First-principles data

| compound | symmetry | system | method | remark | result |
|---|---|---|---|---|---|
| Cl on S's site beside Cl on S's site in the same plane in free-standing monolayer 2H-WS2 | - | - | DFT-HSE06 | a charge is only barely stable | stable charge state at midgap Fermi level 1 e; maximum stable charge state 2 e; lower end of the range of stable charges -1 e |
| gaseous BOBr | - | name: bromooxoboron | ωB97M-V//ωB97X-D3(BJ) | - | cation energy change on optimisation from the neutral molecule's geometry -0.11 eV |
| a-Ga-Zn-O (cation ratio Ga:Zn = 1:1) | - | O atom (bonded to 2 Ga and 2 Zn; to 2 Ga and 1 Zn without the defect; 3.12 Å from the defect) at an O vacancy (charge 0; the missing O was bonded to 2 Ga and 1 Zn; nearest metals Zn at 1.6 Å, Ga at 1.6 Å, Ga at 2.7 Å, Zn at 3.7 Å and Ga at 3.7 Å) | DFT-r2SCAN | not checked against measurements; a learned potential made the glass; with the core hole its sign may differ | initial-state O 1s core-level binding energy shift relative to the O average in the defect-free film 0.49 eV; initial-state contribution to the O 1s binding energy shift, referenced to the same atom with no defect present 0.15 eV |
| Ru/Cu(2 ML)/Ir(111) (single adatom, pseudomorphic film) | - | - | RPBE | the same calculation in r2SCAN+rVV10 missed its lab check on metal adatoms; the adatom is metastable, as it's lower once it enters or rearranges the surface; it's partly embedded in the top layer; the added element's arrangement is assumed | adatom binding energy relative to the free atom (negative = bound) -2.910 eV |
| single Sb atom on freestanding 1T-TiS2 monolayer with two S vacancies at nearest sites on opposite faces | - | - | rev-vdW-DF2 on r2SCAN+rVV10 geometries | the same calculation in r2SCAN+rVV10 missed its lab check; includes a lasting relaxation of the sheet; the empty opening is metastable | binding energy at the most stable site, relative to the free atom (positive = bound) 2.58 eV; penetration transition-state energy vs. free atom -1.45 eV; ΔE at the most stable site, relative to an adatom on the defect-free sheet -0.69 eV; transition-state energy of through-layer migration, adatom on the pristine layer as reference 0.43 eV |
| wurtzite aluminum nitride | P6_3mc | Si at the Al position (Si(Al)), total spin moment of 1 μB in the 0 charge state and 0 μB in the -1 charge state | DFT-r2SCAN | one charge is never the lowest (negative U); such values missed their lab check | Franck–Condon energy EFC in final charge state 0, from the ground-state geometry of initial charge state -1 1.82 eV; electron–phonon coupling strength (Huang–Rhys factor) in charge state 0, from the geometry of charge state -1 32; 1D effective phonon energy ħΩ, charge 0, 0/-1 CCD 53 meV; 1D effective phonon energy ħΩ, charge -1, 0/-1 CCD 48 meV; full width at half maximum of the emission band at 0 K for hole capture at charge -1 0.69 eV |
| α-quartz germanium dioxide | P3_121 | vacancy on the Ge sublattice (V(Ge)), charge -2, atom: O with 2 Ge at 1.75 to 1.91 Å, part of the defect | r2SCAN ΔSCF | such values missed their lab check | ΔEB(O 1s) relative to the perfect crystal -2.56 eV; initial-state contribution to the O 1s core-level shift relative to the perfect crystal -2.30 eV; final-state contribution to the O 1s core-level shift relative to the perfect crystal -0.26 eV |
| diamond cubic silicon | Fd-3m | W at a substitutional site (W(Si)), charge 0, spin 1, about Td symmetry, nucleus: Si with 3 Si at 2.36 Å and 1 W at 2.45 Å, 2.45 Å from the atom with the most spin, mean of 4 alike | DFT-HSE06 | - | integrated spin magnetization in the atom's Voronoi volume 0.021 electrons; s-orbital spin population in the atom's PAW sphere -0.008 electrons; p-orbital spin population in the atom's PAW sphere -0.026 electrons; integrated d spin density inside the atomic PAW sphere 0.012 electrons |